First-principles data

According to r²SCAN, the tungsten molybdenum carbide WMo5C6 [P-6m2] has a cell volume per atom of 10.4 Å^3/atom.
At the vdW-DF level, Hf2ZrS2Se4 [P3m1] shows a cell volume per atom of 26.7 Å^3/atom.
According to r²SCAN+D3(BJ)+SOC, AlAgSTe [Cc] has a cell volume per atom of 25.1 Å^3/atom.
According to r²SCAN+D4, Al3BN4 [P-43m] (ε_biax = -0.5% in the (110) plane) has a cell volume per atom of 9.1 Å^3/atom.
According to DFT-LDA, TiRuAl4 intermetallic [Amm2] has a cell volume per atom of 14.4 Å^3/atom.
At the SOGGA11 level, Zn3Se2S [Cmc2_1] shows a cell volume per atom of 22.9 Å^3/atom.
At the SevenNet-l3i5 (machine-learned potential) level, the barium gold tin germanide BaAuSn2Ge [I4mm] shows a cell volume per atom of 27.3 Å^3/atom.
According to PET-OMAD-S (machine-learned potential), MgHfAg4 intermetallic [Cmmm] has a cell volume per atom of 17.6 Å^3/atom.